Simulation summary

At the r2SCAN level, mercury(II) tellurite (space group P$\bar{1}$) shows a hole mass 8° off [101] of 0.92 m0, a hole mass 4° off [10$\bar{1}$] of 2.0 m0 and a m$_h$* (⊥ ac plane) of 42 m0. According to r2SCAN+U, MnCrO$_3$ (space group P$\bar{1}$) has a hole mass 6° off [1$\bar{1}$1] of 1.8 m0, a hole mass 4° off [11$\bar{1}$] of 5.0 m0 and a hole mass 16° off [1$\bar{1}$$\bar{1}$] of 38 m0. According to r2SCAN+rVV10, Cs$_2$PdSeS (space group Imm2) has a c-axis hole effective mass of 1.0 m0, an a-axis hole effective mass of 1.1 m0 and a hole mass along the b-axis of 1.9 m0. According to r2SCAN+rVV10, Cs$_3$Sm$_2$TbSe$_6$ (space group C2/m) has an a-axis hole effective mass of 0.56 m0, a hole mass along the b-axis of 0.57 m0 and an effective mass of holes along c* of 3.7 m0. At the r2SCAN level, Ca$_2$SnMoO$_6$ (space group P2$_1$/c) shows a hole effective mass at 21° from the a* axis of 4.2 m0, a hole mass along the b-axis of 4.6 m0 and a m$_h$* along [10$\bar{1}$] of 30 m0. At the r2SCAN+U+rVV10 level, Cs$_3$Fe$_2$Cl$_9$ (space group P6$_3$/mmc) shows a hole eff. mass (ab plane) of 2.2 m0. According to r2SCAN, Li2BrCl (space group P3m1) has a hole eff. mass (ab plane) of 1.6 m0 and a c-axis hole effective mass of 33 m0. At the r2SCAN+rVV10 level, Rb$_3$Pm$_2$ErS$_6$ (space group C2/m) shows a hole mass along the b-axis of 0.65 m0, an a-axis hole effective mass of 0.65 m0 and an effective mass of holes along c* of 4.1 m0.